DFT results

With TASK, we obtain for the (100) surface plane of TaFe<sub>2</sub>Pt (space group I-4m2, No. 119) (5.6 Å film) a magnetic moment per atom of 1.29 μ_B/atom.
With GGA-PBEsol, we obtain for P replacing O in delafossite CuAlO<sub>2</sub> (space group R-3m, No. 166) (1 in 14) a total magnetic moment per cell of 1 μB and a maximum local spin moment of 0.217 μB.
Calculations on the (110) surface of SrScCuSeTe2 (space group Cmcm) (4.0 Å film) with HSE yield a calculated E<sub>g</sub> of 1.77 eV.
With r2SCAN+SOC, we obtain for CrB-type SrGe (space group Cmcm) an electronic DOS in a window of about ±0.2 eV centered on the Fermi energy of 0.307 states/eV per atom and an average electron speed at the Fermi level of 4.412 10⁵ m/s.
With r2SCAN+D3(BJ), we obtain for Si substituting for Sn in NiAs-type SnCu (space group P63/mmc) (1 in 16) an electronic DOS in a window of about ±0.4 eV centered on the Fermi energy of 0.315 states/eV per atom.
With PBEsol+DMFT, we obtain for a neutral Fe antisite on the Nb site in NbFeIr<sub>2</sub> (space group P4/mmm, No. 123) (32-atom cell) a largest paramagnetic-state d-shell local moment at long times of 2.567 μB and a largest instantaneous d-shell moment m<sub>inst</sub> of 2.818 μB.
With HSE06+BSE, we obtain for a 2D sheet of CdI<sub>2</sub> (space group P-3m1, No. 164) (1 layer) a lowest direct exciton binding energy of 1.141 eV and a lowest optically allowed excitonic transition energy of 2.957 eV.
With DFT-LDA, we obtain for the (10-10) surface plane of Ni<sub>5</sub>Si (space group P-62m, No. 189) (14.7 Å film) a work function of 4.80 eV.